Calculated properties

- CsC2O2 [No. 12], substitutional nitrogen on the carbon site, substituted fraction x = 1/16: r2SCAN+D3(BJ) net spin magnetization integrated over the cell 1 μ_B, largest atomic spin magnetic moment 0.201 μ_B
- Y4SrSe5 [No. 166], substitutional lutetium on the yttrium site (site 2 of 2), 25% Lu doping: vdW-DF density of electronic states g(E) within roughly 0.4 eV on either side of the Fermi level 0.410 states/eV per atom
- Fe11Si5 [Pm-3m]: r2SCAN+SOC density of electronic states g(E) within roughly 0.4 eV on either side of the Fermi level 0.723 states/eV per atom, largest atomic spin magnetic moment 2.789 μ_B, maximum absolute local orbital moment 0.036 μ_B
- W3Mo3TaNb2 [No. 8]: hybrid DFT (HSE06) theoretical electronic band gap 0.00 eV
- ordered GaP0.8Sb0.2 [No. 8], neutral gallium self-interstitial, 30-site supercell, all Δμ = 0 relative to the elemental phases: DFT (LDA) (remark: doubtful: it includes the strain energy of another functional's geometry) formation energy 2.69 eV
- TlPS3 [No. 71], (110) surface plane, 15.4 Å thick film: DFT (r2SCAN) electron affinity χ 3.81 eV
- K2ScSbTe4 [P2/m]: SCAN (remark: doubtful: it includes the strain energy of another functional's geometry) ΔE_f -1.00 eV/atom
- SrHf2N3 [C2/m]: r2SCAN+SOC density of electronic states g(E) within roughly 0.4 eV on either side of the Fermi level 0.253 states/eV per atom
- Sn4IrRh3Ba2 [No. 115]: DFT (r2SCAN) a 4.603 Å, cell length c 11.00 Å
- G-phase Al12Mn, substitutional zinc on the manganese site, substituted fraction x = 1/4: r2SCAN+rVV10 substitution energy E_sub 2.30 eV
- Pt2Ag5 [C2/m]: DFT (PBEsol) volume 16.0 Å³ per atom
- Co2IrW [No. 63], (001) surface plane, 8.3 Å thick film: DFT (r2SCAN) mean NN distance 2.511 Å, z_max − z_min of the slab's atomic positions 6.290 Å, minimum atomic pair distance r_min 2.489 Å